At the DFT-r2SCAN level, WN2 [P-6m2, no. 187] (biaxial ε_∥ = -1.2%, (10-10) plane) shows a strain energy E_s of 7.890 meV/atom and an average in-plane normal stress (+ tensile, − compressive) of -11.26 GPa.
At the DFT-r2SCAN level, In5GaP4Sb2 [C222] (-0.5% uniaxial strain along [010]) shows a strain energy E_s of 0.118 meV/atom and a uniaxial stress (+ tensile, − compressive) of -0.274 GPa.
According to SevenNet-l3i5 (machine-learned potential), La2InGa3Al4 [Amm2] (+1.6% uniaxial strain along [001], other dimensions held) has a strain energy E_s of 1.601 meV/atom and a uniaxial stress (+ tensile, − compressive) of 1.455 GPa.
At the DFT-r2SCAN level, CaSbO2Cl [P21/m, no. 11] (under biaxial strain of +2% in the (001) plane, other dimensions fixed) shows a strain energy E_s of 5.414 meV/atom and an average in-plane normal stress (+ tensile, − compressive) of 2.169 GPa.